Compound	Case	Method	Remark	¹⁷O NMR quadrupolar coupling parameter C_Q [MHz]
low-density amorphous InGaZnO4 (5.53 g/cm³)	O atom (bonded to 1 In and 2 Ga at 1.85 to 2.18 Å), quenched structure 4, no defects	LAK on r²SCAN geometries	such values missed their lab check; a learned potential made the glass	4.80